Computed values

Calculations on CaSrBa2P2O (Immm, no. 71) with HSE06 yield a Hill shear modulus of 33.84 GPa, a VRH-averaged elastic modulus E of 83.35 GPa, an energy of mixing ΔE_mix (reference states: Ba2Sr2P2O and Ba2Ca2P2O, both in space group I4/mmm) of 11.46 meV per atom, a Poisson's ratio (Hill) of 0.232, a speed of sound (longitudinal, polycrystalline) of 4.797 km/s and a speed of sound (shear waves, polycrystal) of 2.835 km/s. Calculations on Sr4PSbCl2 (P2/m, no. 10) with HSE06 yield a Hill shear modulus of 15.09 GPa, a VRH-averaged elastic modulus E of 38.24 GPa, a Poisson's ratio (Hill) of 0.267, a speed of sound (longitudinal, polycrystalline) of 3.618 km/s, a speed of sound (shear waves, polycrystal) of 2.039 km/s and an elastic-constant Debye temperature TD of 210.9 K.